cubic Ba4Be4Ge19 (I-43m, No. 217), P-for-Ge substitution
functional: the study of a defect (r2SCAN, against HSE06's band edges)
defect formation energy at mid-gap under the most favorable growth conditions: -0.25 eV

triclinic Zn5Ga16Sn3SbAs23 (P1, No. 1), (001) face
functional: DFT (r2SCAN)
surface energy per unit area: 0.7 J m⁻²

cubic TaMnSb (F-43m, No. 216), (110) face
functional: DFT (r2SCAN)
surface energy per unit area: 1.6 J m⁻²

monoclinic Ni(HNO3)(NO3)2 (Cc, No. 9)
functional: r2SCAN+U+rVV10
shear modulus G: 8 GPa
tensile modulus: 20 GPa

orthorhombic LiCo2Ni (Immm, No. 71)
functional: DFT (r2SCAN)
volume per atom: 11 A^3/atom

orthorhombic NaZr4N6 (Cmcm, No. 63)
functional: DFT (r2SCAN)
bulk modulus B: 146 GPa

monoclinic Ni3Sn2Si2 (P21/m, No. 11)
functional: DFT (r2SCAN)
net spin moment: 0.0 Bohr magnetons per atom

Ba2Sr2O(O2)3 (P4/mmm)
functional: r2SCAN+rVV10
volume per atom: 16 A^3/atom

trigonal ordered PdIn0.75Ga0.25 (P31, No. 144)
functional: DFT (r2SCAN)
net spin moment: 0.0 Bohr magnetons per atom

tetragonal LaAuAl3 (I4mm, No. 107)
functional: DFT (r2SCAN)
bulk modulus B: 92 GPa

GaSCl (P-3m1)
functional: hybrid DFT (HSE06)
calculated energy band gap: 3.6 eV

orthorhombic carbon (Immm, No. 71), (100) face
functional: r2SCAN+rVV10
surface energy per unit area: 0.1 J m⁻²
experiment: C (graphite, P63/mmc): mean surface energy 0.11 J/m² (powder)

Ga3AlSb4 (P-43m)
functional: r2SCAN+rVV10
equilibrium crystal shape (ECS) elongation: 1
flatness of the Wulff polyhedron: 1
proportion of the equilibrium particle surface occupied by the dominant facet type: 71 %
area-weighted mean surface energy from the Wulff construction: 0.73 J m⁻²
formation energy ΔEf for a 5 nm crystallite: -0.047 eV/atom
sphericity (Wulff construction): 0.95

α-Y2Si2O7 (P-1)
functional: hybrid DFT (HSE06)
calculated energy band gap: 6.5 eV

monoclinic Ag2BeSiSe2S2 (Pc, No. 7)
functional: r2SCAN+rVV10
energy relative to competing phases: 50 meV per atom

orthorhombic KLaCu2Sb2S6 (Pmn21, No. 31), (110) face, slab: large
functional: the study of adsorption in HSE06+D4 (starting from r2SCAN's structures)
CO adsorption energy (HSE06+D4): -0.84 eV